Compound; Symmetry; Method; Result
YOs2Si2 (yttrium osmium silicide); I4/mmm; DFT (r2SCAN); "r2SCAN electron-phonon resistivity at room temperature in the lowest-resistivity direction 14.22 micro-ohm cm; ρ_max/ρ_min over crystal directions in r2SCAN 1.43; phonon-limited resistivity at 77 K from the Ziman formula (r2SCAN) 2.75 micro-ohm cm; temperature coefficient of the phonon-limited resistivity at room temperature 0.374 % per K; τ_Drude (300 K, r2SCAN) 12.0 fs; unscreened plasma frequency ωp from the r²SCAN functional 4.78 eV"
NaCa2Cu6Ge6; I4/mmm; DFT (r2SCAN); "r2SCAN electron-phonon resistivity at room temperature in the lowest-resistivity direction 10.65 micro-ohm cm; ρ_max/ρ_min over crystal directions in r2SCAN 1.45; phonon-limited resistivity at 77 K from the Ziman formula (r2SCAN) 2.37 micro-ohm cm; temperature coefficient of the phonon-limited resistivity at room temperature in r2SCAN 0.356 % per K; τ_Drude (300 K, r2SCAN) 10.8 fs; unscreened plasma frequency ωp from the r²SCAN functional 5.80 eV"
LaNi2Al4Si (lanthanum nickel aluminum silicide); Immm; DFT (r2SCAN); "r2SCAN electron-phonon resistivity at room temperature in the lowest-resistivity direction 15.82 micro-ohm cm; ρ_max/ρ_min over crystal directions in r2SCAN 1.46; phonon-limited resistivity at 77 K from the Ziman formula (r2SCAN) 2.46 micro-ohm cm; temperature coefficient of the phonon-limited resistivity at room temperature in r2SCAN 0.376 % per K; τ_Drude (300 K, r2SCAN) 13.0 fs; unscreened plasma frequency ωp from the r²SCAN functional 4.55 eV"
ZrIn3 intermetallic; I4/mmm; DFT (r2SCAN); "r2SCAN electron-phonon resistivity at room temperature in the lowest-resistivity direction 13.67 micro-ohm cm; ρ_max/ρ_min over crystal directions in r2SCAN 1.09; phonon-limited resistivity at 77 K from the Ziman formula (r2SCAN) 2.58 micro-ohm cm; temperature coefficient of the phonon-limited resistivity at room temperature in r2SCAN 0.35 % per K; τ_Drude (300 K, r2SCAN) 17.3 fs; unscreened plasma frequency ωp from the r²SCAN functional 4.49 eV"
SrGeH; Cmcm; DFT (r2SCAN); "r2SCAN electron-phonon resistivity at room temperature in the lowest-resistivity direction 23.18 micro-ohm cm; ρ_max/ρ_min over crystal directions in r2SCAN 4.21; phonon-limited resistivity at 77 K from the Ziman formula (r2SCAN) 8.94 micro-ohm cm; temperature coefficient of the phonon-limited resistivity at room temperature in r2SCAN 0.359 % per K; τ_Drude (300 K, r2SCAN) 8.2 fs; unscreened plasma frequency ωp from the r²SCAN functional 3.63 eV"
B2 CoAl; -; DFT (r2SCAN); "r2SCAN electron-phonon resistivity at room temperature in the lowest-resistivity direction 3.47 micro-ohm cm; ρ_max/ρ_min over crystal directions in r2SCAN 1; phonon-limited resistivity at 77 K from the Ziman formula (r2SCAN) 0.24 micro-ohm cm; temperature coefficient of the phonon-limited resistivity at room temperature in r2SCAN 0.43 % per K; τ_Drude (300 K, r2SCAN) 97.3 fs; unscreened plasma frequency ωp from the r²SCAN functional 3.81 eV"
RbRh2P2 (rubidium rhodium phosphide); I4/mmm; DFT (r2SCAN); r2SCAN electron-phonon resistivity at room temperature in the lowest-resistivity direction 13.85 micro-ohm cm
LiPt2Be intermetallic; P4/mmm; DFT (r2SCAN); "r2SCAN electron-phonon resistivity at room temperature in the lowest-resistivity direction 3.03 micro-ohm cm; ρ_max/ρ_min over crystal directions in r2SCAN 1.06; phonon-limited resistivity at 77 K from the Ziman formula (r2SCAN) 0.47 micro-ohm cm; temperature coefficient of the phonon-limited resistivity at room temperature in r2SCAN 0.393 % per K; τ_Drude (300 K, r2SCAN) 27.2 fs; unscreened plasma frequency ωp from the r²SCAN functional 7.63 eV"
Ta3ReTc2 intermetallic; P4/mmm; DFT (r2SCAN); "r2SCAN electron-phonon resistivity at room temperature in the lowest-resistivity direction 4.00 micro-ohm cm; ρ_max/ρ_min over crystal directions in r2SCAN 1.07; phonon-limited resistivity at 77 K from the Ziman formula (r2SCAN) 0.51 micro-ohm cm; temperature coefficient of the phonon-limited resistivity at room temperature in r2SCAN 0.37 % per K; τ_Drude (300 K, r2SCAN) 46.2 fs; unscreened plasma frequency ωp from the r²SCAN functional 5.09 eV"
BaInSn intermetallic; P63mc; DFT (r2SCAN); "r2SCAN electron-phonon resistivity at room temperature in the lowest-resistivity direction 37.52 micro-ohm cm; ρ_max/ρ_min over crystal directions in r2SCAN 2.98; phonon-limited resistivity at 77 K from the Ziman formula (r2SCAN) 15.12 micro-ohm cm; temperature coefficient of the phonon-limited resistivity at room temperature in r2SCAN 0.34 % per K; τ_Drude (300 K, r2SCAN) 7.6 fs; unscreened plasma frequency ωp from the r²SCAN functional 3.08 eV"